Calculated properties

Si(001)-(2×1) with SB steps having rebonded edges and H passivation away from the reaction site, reaction SbCl3(g) → SbCl2* + Cl* (dissociative adsorption) at two neighbouring rebonded atoms at a step's foot (bare Si and bare Si), 4.73 nm² cell by ωB97M-V//r²SCAN+rVV10 (remark: not checked against measurements) => reaction energy ΔE, separated reactants → product -3.59 eV
hydroxylated monoclinic HfO2(-111), with 2.3 terminal OH and 2.3 bridging OH per nm², band of the O-H stretch of hydrogen-bonded OH bonded to two Hf (one mode per cell) at the reacting site after the step O-H* + SiMe2(NMe2)2 → O-SiMe2(NMe2)* + HNMe2, 1.3 nm² cell by rev-vdW-DF2 (remark: the product may have lower forms) => mean bond distance of the stretching bonds 0.988 Å
an O vacancy near the interface of Al2O3 on GaN(0001), 1.1 Å into the amorphous Al2O3 from interface 2, the N face, (000-1), of GaN against Al2O3, at a site bonded to 3 Al by TASK (remark: one site in one model; a nearby site is lower; a lower state of another sort isn't counted; the defect moves or rebonds away from this site; a lower structure may be missing; the same calculation in HSE06 missed its lab check) => effective U for charge state +1 0.04 eV
InGaZnO4 (space group P2/m), Hf on In's site next to a vacancy of O, with its cations ordered, on the In site with 6 O neighbours at a mean 2.19 Å and the O site with 1 Ga + 3 In neighbours at a mean 2.15 Å, net spin 0 μB at charge +3 and 1 μB at charge +2 by HISS (remark: one charge is never the lowest (negative U); the pair isn't bound at some charges; such values missed their lab check) => vertical absorption energy for exciting an electron from the defect at charge +2 to the conduction band 1.85 eV, vertical emission energy for radiative capture of a hole by the defect in charge state +2 2.19 eV
bulk ZnCl2 (space group Pna21), etch reaction ZnCl2(s) + 2 CH4(g) → Zn(CH3)2(g) + 2 HCl(g) by HSE06-D3(BJ)//r²SCAN+rVV10 (remark: only r2SCAN+rVV10 has a lab check's verdict) => overall energy of reaction per atom etched 4.69 eV
Ir(111) with a quarter monolayer of O adsorbed at fcc hollows in a (2×2) pattern, N atom (bonded to 2 H and N, and to Ir of the surface) of intact adsorbed N2H4, coverage 0.98 per nm² by r²SCAN on r²SCAN+rVV10 geometries => ground-state partial charge on N from Bader analysis -0.79 e, final-state Bader charge of N, including the core-hole charge -1.02 e, Bader electron gain ΔN of the adsorbate in response to core ionization (overestimates the transferred charge) 0.48
amorphous phase of In-Ga-Zn-O with 3:1:1 cation stoichiometry, O atom (bonded to 1 In, 1 Ga and 1 Zn; 2.22 Å from the defect) at interstitial H (charge +1; as a hydroxyl; nearest metals Zn at 2.5 Å, In at 2.7 Å, Zn at 2.7 Å, In at 2.8 Å and Zn at 2.8 Å) by HSE06 on r²SCAN geometries (remark: such values missed their lab check; a learned potential made the glass) => electric quadrupole coupling constant C_Q of the O-17 nucleus 4.90 MHz
bare Cu(111) slab, Si atom (bonded to 3 H and N) of intact adsorbed trisilylamine, coverage 1.14 per nm² by PBEsol ΔSCF on r²SCAN+rVV10 geometries (remark: its lab check passed, but had no case like this) => Si 2p3/2 core-level binding energy (CLBE, Fermi-level reference, aligned to one measured peak) 100.99 eV
gas-phase dissociation SeH(NMe2) → Se(NMe2) + H by PBE0-D3(BJ)//ωB97X-D3(BJ) (remark: not checked against measurements) => bond cleavage energy at 0 K 2.61 eV
gas-phase dissociation Si(O)Me → SiMe + O by PBE0-D3(BJ)//ωB97X-D3(BJ) (remark: not checked against measurements) => bond cleavage energy at 0 K 6.00 eV
GaN (wurtzite), Zn content 8.33% and Ti content 8.33% of cation sites, (0001) film at 0% biaxial strain, one quasi-random Ga40Zn4Ti4N48 cell, single domain by r²SCAN+rVV10 (remark: this method missed its lab check) => effective piezoelectric coefficient d33,f of a clamped film along the film normal 2.54 pm/V
MoS2 (monolayer) after 1:2 replacement of sulfur by oxygen (5.7 S nm⁻² replaced), 1.40 nm² cell by r²SCAN+rVV10 (remark: a rebuilt layer, which a real surface needn't reach) => ⟨q_Bader⟩ before modification, surface S sites taking up 4 added O -0.66 e, final-state mean Bader charge of surface sulfur bonded to 4 added O 3.98 e
amorphous Ga2O3, Ga atom (bonded to 5 O at 1.83 to 2.28 Å), defect-free, quenched sample 2 by LAK on r²SCAN geometries (remark: such values missed their lab check; a learned potential made the glass) => ⁷¹Ga quadrupolar coupling constant C_Q -15.3 MHz
rutile SnO2 (space group P42/mnm), As on Sn's site, charge +1, no free-carrier scattering, averaged over directions by HSE06 (partly with r²SCAN force constants) + T-matrix and Boltzmann transport (remark: the same calculation in r2SCAN missed its lab check on dopants that give free carriers; the defect's scattering is probably a little low) => defect density threshold for 10% suppression of κ_ph at T = 300 K 6.3e+19 cm^-3
reaction of IrH(CO)4 with Si2H6 to form Ir(SiH3)(CO)4 and SiH4 in the gas phase by PW6B95-D3(BJ)//ωB97X-D3(BJ) (remark: not checked against measurements) => enthalpy of reaction at 298 K -35.4 kJ/mol
gaseous PtI2, name: platinum diiodide by ωB97M-V//ωB97X-D3(BJ) => Pt 5d character of the vertically ionized orbital 59 %, Pt 6s character of the vertically ionized orbital 29 %, I 5p character of the vertically ionized orbital 11 %, hole-orbital RMS radius (vertical ionisation) 1.4 Å